## NbN (space group P-6m2), vacancy-mediated migration of Fe, on the N sublattice, in a pair with one N vacancy
r2SCAN results
Bader charge of Fe (in the lowest state): -1.09 e
magnetic moment of Fe (in the lowest state): 0 μB
relaxation volume (in the lowest state): 9.1 Å³
shortest Fe-N distance (in the lowest state): 2.09 Å
shortest Fe-Nb distance (in the lowest state): 2.20 Å

## an extra Fe atom in hydrogenated amorphous silicon carbonitride (SiCN:H) with 39% H, charge 0, mean over cells' lowest sites
r2SCAN results
remark: the glass is a bond-switching model
Bader charge of Fe: 1.08 e
net spin moment: 4 μB

## PtAl2 (space group Fm-3m), Fe at the Al position
r2SCAN results
Bader charge of Fe: 0.67 e
magnetic moment of Fe: 3.18 μB
relaxation volume: -1.2 Å³
shortest Fe-Pt distance: 2.54 Å
shortest Fe-Al distance: 2.96 Å

## TiN (space group Fm-3m), cleavage along a (100) plane doped with Fe at Ti sites, 2.79 Fe/nm² (1 per 4 in-plane primitive cells), charge-neutral cell, cleavage between planes 2.12 Å apart, Ti and N outermost on both faces, Fe on the relaxed post-cleavage surface
r2SCAN results
Bader charge of Fe: 1.22 e
shortest Fe-N distance: 2.053 Å
height of Fe above the outermost host atom: -0.14 Å
magnetic moment of Fe: 3.38 μB

## RuTi (space group Pm-3m), Fe migration by the vacancy mechanism, on Ti's site, paired with a vacancy of Ti
r2SCAN results
Bader charge of Fe (in the lowest state): 0.48 e
magnetic moment of Fe (in the lowest state): 3.40 μB
relaxation volume (in the lowest state): -8.5 Å³
shortest Fe-Ru distance (in the lowest state): 2.65 Å
shortest Fe-Ti distance (in the lowest state): 3.01 Å

## Ti2CN (space group I4_1/amd), Fe at the Ti position, chemically ordered alloy
r2SCAN results
Bader charge of Fe: 1.21 e
magnetic moment of Fe: 3.27 μB
relaxation volume: -0.2 Å³
shortest Fe-C distance: 2.05 Å
shortest Fe-N distance: 2.20 Å

## MoC (space group P-6m2), Fe at the Mo position
r2SCAN results
Bader charge of Fe: 0.75 e
magnetic moment of Fe: 1.54 μB
relaxation volume: -3.7 Å³
shortest Fe-C distance: 2.17 Å
shortest Fe-Mo distance: 2.79 Å